r2SCAN+rVV10 predicts that the reaction Ru(EtCp)(NC4H4) → C11H12NRu* + H* (by C-H scission, on the surface's metal atoms; Ru(EtCp)(NC4H4) = (ethylcyclopentadienyl)(pyrrolyl)ruthenium) at a full inhibitor layer of bis(dimethylamino)dimethylsilane (bound by SiMe2(NMe2)2 → SiC4H12N* + C2H6N*; 1.1 per nm²) on TiN(100) (clean surface) (supercell area of 1.78 nm²) (remark: not checked against measurements; an unconfirmed saddle) has an ETS relative to the separated reactants of 1.04 eV and an inhibitor-induced shift in transition-state energy (inhibited minus uninhibited surface, each at its best site) of 1.57 eV. r2SCAN+rVV10 predicts that the reaction [C6H6N]* + MoO2Cl2 → Cl* + [C6H6N]MoO2Cl at a full inhibitor layer of aniline (bound by aniline → C6H6N* + ½ H2; 3.7 per nm²) on Cu(110) (clean surface) (supercell area of 1.08 nm²) (remark: not checked against measurements; from a constrained structure, not a true saddle; the top may be a constrained point on the way into the layer) has an ETS relative to the separated reactants of -0.39 eV.